Computed values

formula	symmetry	theory	remark	top optical phonon [cm-1]
Hf8Ru3Au	P4/mmm	DFT-HSE06	without LO-TO splitting	190